DFT results

With DFT-r2SCAN, we obtain for a Ga atom (bonded to 4 O; 3.92 Å from the defect) at interstitial H (charge +1; as a hydroxyl; nearest metals Zn at 2.3 Å, Zn at 2.4 Å, Zn at 2.5 Å, Zn at 2.6 Å and In at 2.8 Å) in amorphous indium gallium zinc oxide with an atomic ratio of In:Ga:Zn = 1:3:6 (remark: not checked against measurements; a learned potential made the glass; includes a lasting rearrangement of the glass; without the cell's charged background, about 0.2 eV higher per unit of positive charge; with the core hole its sign may differ) an initial-state Ga 1s core-level binding energy shift relative to the Ga average in the defect-free film of -0.09 eV and a change in the atom's initial-state Ga 1s binding energy on introducing the defect of -0.19 eV.

Calculations on a Ga atom (bonded to 4 O; 3.44 Å from the defect) at an O vacancy holding one H (charge -1; as H on metal; the missing O was bonded to 4 In; nearest metals In at 1.8 Å, In at 2.1 Å, In at 2.5 Å, In at 2.5 Å and Ga at 3.4 Å) in amorphous indium gallium zinc oxide with an atomic ratio of In:Ga:Zn = 4:1:1 with DFT-r2SCAN (remark: not checked against measurements; a learned potential made the glass; it may ionize in a larger cell; metals trap two of the electrons, and in HSE06 such forms are almost never as stable as charge +1; without the cell's charged background, about 0.2 eV higher per unit of positive charge; with the core hole its sign may differ) yield an initial-state Ga 1s core-level binding energy shift relative to the Ga average in the defect-free film of -0.25 eV and a change in the atom's initial-state Ga 1s binding energy on introducing the defect of -0.11 eV.

With DFT-r2SCAN, we obtain for a Ga atom (bonded to 4 O; 2.94 Å from the defect) at interstitial H (charge -1; as H on metal; nearest metals Ga at 1.7 Å, In at 1.9 Å, In at 2.4 Å, Ga at 2.9 Å and Ga at 3.4 Å) in amorphous ternary oxide containing indium and gallium in a mole ratio of 1 to 2 (remark: not checked against measurements; a learned potential made the glass; usually not the lowest form at this charge; without the cell's charged background, about 0.2 eV higher per unit of positive charge; with the core hole its sign may differ) an initial-state Ga 1s core-level binding energy shift relative to the Ga average in the defect-free film of -0.14 eV and a change in the atom's initial-state Ga 1s binding energy on introducing the defect of -0.02 eV.

Calculations on a Ga atom (bonded to 4 O; 2.59 Å from the defect) at interstitial H (charge +1; as a hydroxyl; nearest metals Ga at 2.4 Å, Ga at 2.5 Å, Ga at 2.6 Å, Zn at 2.9 Å and Zn at 3.1 Å) in amorphous ternary oxide containing gallium and zinc in a mole ratio of 1 to 1 with DFT-r2SCAN (remark: not checked against measurements; a learned potential made the glass; includes a lasting rearrangement of the glass; without the cell's charged background, about 0.2 eV higher per unit of positive charge; with the core hole its sign may differ) yield an initial-state Ga 1s core-level binding energy shift relative to the Ga average in the defect-free film of 0.12 eV and a change in the atom's initial-state Ga 1s binding energy on introducing the defect of -0.09 eV.

Calculations on a Ga atom (neighbours O at 1.83, 1.87, 1.88 and 1.88 Å; nearest metal In at 3.07 Å; 2.28 Å from the defect) at an O vacancy (charge +2; the missing O was bonded to 2 In and 2 Ga; nearest metals Ga at 2.3 Å, Ga at 2.3 Å, In at 2.4 Å, In at 2.4 Å and In at 3.6 Å) in amorphous ternary oxide containing indium and gallium in a mole ratio of 2 to 1 with DFT-r2SCAN (remark: not checked against measurements; a learned potential made the glass; without the cell's charged background, about 0.2 eV higher per unit of positive charge; with the core hole its sign may differ) yield an initial-state Ga 1s core-level binding energy shift relative to the Ga average in the defect-free film of 0.56 eV and a change in the atom's initial-state Ga 1s binding energy on introducing the defect of 0.48 eV.

Calculations on a Ga atom (neighbours O at 1.86, 1.88, 1.92, 2.01, 2.12 and 2.17 Å; nearest metal Ga at 2.93 Å; 3.55 Å from the defect) at interstitial H (charge +1; as a hydroxyl; nearest metals Ga at 2.4 Å, Ga at 2.5 Å, Zn at 2.5 Å, Ga at 2.6 Å and Ga at 3.4 Å) in amorphous ternary oxide containing gallium and zinc in a mole ratio of 2 to 1 with DFT-r2SCAN (remark: not checked against measurements; a learned potential made the glass; includes a lasting rearrangement of the glass; without the cell's charged background, about 0.2 eV higher per unit of positive charge; with the core hole its sign may differ) yield an initial-state Ga 1s core-level binding energy shift relative to the Ga average in the defect-free film of -0.48 eV and a change in the atom's initial-state Ga 1s binding energy on introducing the defect of -0.24 eV.

With DFT-r2SCAN, we obtain for a Ga atom (bonded to 5 O; 3.15 Å from the defect) at an O vacancy holding one H (charge -1; as H on metal; the missing O was bonded to 3 Ga; nearest metals Ga at 1.9 Å, Ga at 2.0 Å, Ga at 2.2 Å, Ga at 3.0 Å and Ga at 3.2 Å) in amorphous Ga2O3 (remark: not checked against measurements; a learned potential made the glass; metals trap two of the electrons; without the cell's charged background, about 0.2 eV higher per unit of positive charge; with the core hole its sign may differ) an initial-state Ga 1s core-level binding energy shift relative to the Ga average in the defect-free film of -0.17 eV and a change in the atom's initial-state Ga 1s binding energy on introducing the defect of 0.10 eV.

With DFT-r2SCAN, we obtain for a Ga atom (neighbours O at 1.81, 1.86, 1.87 and 1.88 Å; nearest metal Ga at 3.06 Å; 2.45 Å from the defect) at interstitial H (charge +1; as a hydroxyl; nearest metals Ga at 2.5 Å, Zn at 2.6 Å, Ga at 2.7 Å, In at 2.7 Å and In at 2.8 Å) in amorphous indium gallium zinc oxide with an atomic ratio of In:Ga:Zn = 1:1:2 (remark: not checked against measurements; a learned potential made the glass; includes a lasting rearrangement of the glass; without the cell's charged background, about 0.2 eV higher per unit of positive charge; with the core hole its sign may differ) an initial-state Ga 1s core-level binding energy shift relative to the Ga average in the defect-free film of 0.42 eV and a change in the atom's initial-state Ga 1s binding energy on introducing the defect of 0.48 eV.